When AgNbRb2Se4 (Fddd) is calculated with DD-RSH-CAM with spin-orbit coupling, the theoretical difference between the lowest direct and fundamental band gaps (E_dir − Eg) in DD-RSH-CAM is 0.03 eV.

When the (043) Se15TeZn16 surface (Cm) is calculated with r²SCAN, the surface energy per unit area is 0.36 J/m2.

When Be35MoO36 (P3m1) is calculated with HSE06, the theoretical bandgap is 2.62 eV.

When the (210) BiPtSe surface (P213) is calculated with r²SCAN, the electron work function is 4.47 eV.

When GeNd4Se3 (I4/mmm) is calculated with r²SCAN, the ΔHf is -1.93 eV atom⁻¹.

We ran r²SCAN on C2O6Y (I-42d) and found that its crystal density is 3.34 g/cm3, its decomposition energy ΔEd (compound minus competing phases) is 128 meV atom⁻¹, its atomization energy per atom is 6.04 eV atom⁻¹ and its density of states at the Fermi energy is 0.67 per eV per atom.

We ran r²SCAN on Ra3Ga5 (P63/mmc) and found that its bulk modulus B is 35 GPa.

We ran r2SCAN+rVV10 on interstitial Ag in Zn2Sn2Sb3P (C2) and found that its partial atomic volume of a single added Ag atom is 22.9 Å³ and its ΔM_tot of the cell on adding one Ag atom is 0.00 Bohr magnetons.